Task: estimate the BEEF-vdW result for Co₁₀MoWSi₈ (space group I4/mmm) (remark: doubtful: it includes the strain energy of another functional's geometry).
Answer: E_form -0.33 eV atom⁻¹

Q: What does r²SCAN give for ScRhCuSi2 (space group I-4m2)?
A: The E_form is -0.77 eV atom⁻¹.

Task: estimate the r²SCAN result for CsRbMgFeH₆ (space group P3m1).
Answer: E_form -0.29 eV atom⁻¹

Task: estimate the HSE result for Ba2Au4AlGe3 (space group P-4m2).
Answer: E_form -0.52 eV atom⁻¹

Task: estimate the GGA-PBEsol result for PdInPb (space group Ima2).
Answer: E_form -0.31 eV atom⁻¹

Task: estimate the r²SCAN result for RhAuGa₃ (space group C2/m).
Answer: E_form -0.34 eV atom⁻¹

Q: What does optB88-vdW give for ordered GeS₀.₁₂₅Se₀.₈₇₅ (space group Pm)?
A: The E_form is -0.32 eV atom⁻¹.

Q: What does MACE-MPA-0 (machine-learned potential) give for Co₃NiAg₂Al₆ (space group I4mm)?
A: The E_form is -0.42 eV atom⁻¹.